tetragonal (P42/nmc) Hf0.5Zr0.5O2 with Gd on 6.25% of the cation sites and F on 3.12% of the anion sites (stress-free, one quasi-random Hf15Zr15Gd2O62F2 cell) was studied in HSE06 on r2SCAN+rVV10 geometries (remark: not checked against measurements; 4f levels left out), where its calculated band gap (counting any defect levels) equals 5.9 eV.

Within HSE06 on r2SCAN+rVV10 geometries, Hf0.5Zr0.5O2 (polar orthorhombic Pca2₁) doped with Ca on 3.12% of the cation sublattice and charge-balanced by vacancies on 1.56% of O sites (uniform switching with polar-spacer interchange, (111) film, ε_biax = -2%, one quasirandom Zr16Hf15CaO63 cell) is found to have a calculated band gap (at the transition state) of 5.3 eV.

wurtzite AlN with B on 8.33% of the cation sites, with the dopants confined to every second basal plane (stress-free, Al44B4N48 cell) was studied in DFT-HSE06 (remark: this method missed its lab check), where its calculated band gap (counting any defect levels) equals 5.7 eV.

Within HSE06 on r2SCAN+rVV10 geometries, anatase-type TiO2 with Ti-site co-doping by 1 Ga and 1 Ta per 16 formula units (energetically preferred among the configurations studied, mechanically free, space group No. 25 (Pmm2)) (remark: not checked against measurements) is found to have a calculated band gap of 3.8 eV.

rutile-structured TiO2 with 2 aluminum substituted for titanium and 1 missing oxygen atom per 8 formula units (most stable configuration found, (110)-oriented film, 0% in-plane biaxial strain, Cm symmetry) was studied in HSE06 on r2SCAN+rVV10 geometries (remark: not checked against measurements), where its calculated band gap equals 3.8 eV.

Within HSE06 on r2SCAN+rVV10 geometries, bulk monoclinic (P21/c) HfO2 (clamped to the polar phase's lattice in its (001) plane, twofold axis a along the polar phase's long axis) (remark: not checked against measurements) is found to have a calculated band gap of 5.8 eV.

Within DFT (LDA), cation-deficient wurtzite Al0.67Sc0.33N with 4.17% of cation sites vacant to compensate Si on 12.5% of cation sites (fully relaxed Al24Sc16Si6N48 supercell, one special quasi-random structure) (remark: the same calculation in HSE06 missed its lab check) is found to have a calculated band gap (counting any defect levels) of 2.3 eV.

Within r2SCAN+rVV10, antipolar orthorhombic (Pbca) HfO2 with Ba on 3.12% of the cation sites and compensating vacancies on 1.56% of the O sites (clamped to the polar phase's (001) plane at -3% biaxial strain, in its own lowest orientation, one quasi-random Hf31BaO63 cell) (remark: not checked against measurements) is found to have a calculated band gap (counting any defect levels) of 4.7 eV.

Within DFT-HSE06, wurtzite Zn0.67Mg0.33O with Ga on 12.5% of the cation sites and compensating vacancies on 6.25% of the cation sites (stress-free, one quasi-random Zn23Mg16Ga6O48 cell) (remark: this method missed its lab check) is found to have a calculated band gap (counting any defect levels) of 3.0 eV.

layered hexagonal (held flat) AlN with Mg on 16.7% of the cation sites and Hf on 16.7% of the cation sites (stress-free, one quasi-random Al32Mg8Hf8N48 cell) was studied in HSE06 on r2SCAN+rVV10 geometries (remark: this method missed its lab check), where its calculated band gap (counting any defect levels) equals 2.3 eV.

Within DD-PBE0 on r2SCAN+rVV10 geometries, Ge-doped rutile TiO2 (1 Ge replacing Ti in 8 formula units) (Cm phase under (110) epitaxial strain to match MoO2) (remark: not checked against measurements; for one orientation of the dopants) is found to have a calculated band gap of 3.5 eV.

monoclinic (P21/c) HfO2 with Er on 6.25% of the cation sites and compensating vacancies on 1.56% of the O sites (clamped to the polar phase's (001) plane at -2% biaxial strain, in its own lowest orientation, one quasi-random Hf30Er2O63 cell) was studied in DFT (LDA) (remark: not checked against measurements; 4f levels left out), where its calculated band gap (counting any defect levels) equals 3.6 eV.

Within HSE06 on r2SCAN+rVV10 geometries, orthorhombic Pca2₁ HfO2 with Zr on 75% of cation sites, the dopants ordered in consecutive neighbouring cation planes perpendicular to the polar phase's a axis (Zr24Hf8O64 cell at its equilibrium lattice parameters) is found to have a calculated band gap (counting any defect levels) of 5.6 eV.

Within r2SCAN+rVV10, cadmium-doped wurtzite ZnO (25% of cation sites) ((0001) layer biaxially strained by -2%, one Zn36Cd12O48 quasirandom cell, no configurational averaging) (remark: the same calculation in HSE06 missed its lab check) is found to have a calculated band gap (counting any defect levels) of 0.7 eV.

a bilayer of α-In2Se3-type Ga2S3 (fourfold side up) on α-In2Se3-type Ga2S3 (fourfold side down) in AbBcA CaBbC stacking (stacking listed bottom to top, anions in uppercase) was studied in rev-vdW-DF2 (remark: not checked against measurements), where its calculated band gap equals 1.5 eV.

Within DFT (LDA), wurtzite AlN with substitutional Mg on 6.25% of cations, charge-compensated by N vacancies on 2.08% of the N sublattice (fully relaxed Al45Mg3N47 supercell, one special quasi-random structure) (remark: the same calculation in HSE06 missed its lab check) is found to have a calculated band gap (counting any defect levels) of 1.5 eV.

Within HSE06 on r2SCAN+rVV10 geometries, Ce-doped monoclinic HfO2 (P21/c) with 9.38% of cation sites substituted (fully relaxed Hf29Ce3O64 supercell, one special quasi-random structure) (remark: not checked against measurements) is found to have a calculated band gap (counting any defect levels) of 4.1 eV.

antipolar Pbca Hf0.5Zr0.5O2 with a cation-site Al fraction of 6.25% and O-site vacancy fractions of 1.56% compensating plus 3.12% uncompensated (fully relaxed Hf15Zr15Al2O61 supercell, one special quasi-random structure) was studied in HSE06 on r2SCAN+rVV10 geometries (remark: not checked against measurements), where its calculated band gap (counting any defect levels) equals 2.1 eV.

Within r2SCAN+rVV10, the 180° domain boundary on (21-30) in wurtzite BN (IDB* structure, kink-kink separation 2.5 cells, kink-mediated wall motion using the existing kinks, ε_biax = +2% (⊥ polar axis)) (remark: not checked against measurements; small changes of the gap are unreliable) is found to have a calculated band gap (of a single domain, on the supercell's k-mesh) of 5.9 eV, a calculated band gap (with the walls, on the supercell's k-mesh) of 5.9 eV, a valence band edge relative to a single domain's of -0.01 eV and a conduction band edge relative to a single domain's of 0.01 eV.

polar orthorhombic Hf0.5Zr0.5O2 containing Si on 3.12% of cation sites and uncompensated V_O on 1.56% of O sites (zero external stress, single Zr16Hf15SiO63 SQS cell, concerted ferroelectric switching by O migration across the cation layers via Pbcm) was studied in HSE06 on r2SCAN+rVV10 geometries, where its calculated band gap (at the transition state) equals 3.8 eV.

Within r2SCAN+rVV10, scandium-doped GaN, hexagonal BN-like polymorph with planarity enforced, 16.7% cation-site doping (epitaxial constraint: wurtzite-phase (0001), biaxial strain +1%, single quasirandom configuration, Ga40Sc8N48) (remark: the same calculation in HSE06 missed its lab check) is found to have a calculated band gap (counting any defect levels) of 2.3 eV.

tetragonal (P42/nmc) ZrO2 (clamped to the polar phase's (101) plane at -1% biaxial strain, in its own lowest orientation) was studied in DFT (LDA) (remark: not checked against measurements), where its calculated band gap equals 4.0 eV.

rutile TiO2 with 1 Ti replaced by Ba and 2 interstitial hydrogen in a supercell of 8 formula units (minimum-energy configuration among those examined, no residual stress, sp. gr. Cm) was studied in HSE06 on r2SCAN+rVV10 geometries (remark: not checked against measurements; the rutile cell is partly reconstructed), where its calculated band gap equals 4.2 eV.

dysprosium-doped wurtzite GaN (4.17% of cation sites) (fully relaxed Ga46Dy2N48 supercell, one special quasi-random structure) was studied in r2SCAN+rVV10 (remark: the same calculation in HSE06 missed its lab check; 4f levels left out), where its calculated band gap (counting any defect levels) equals 2.4 eV.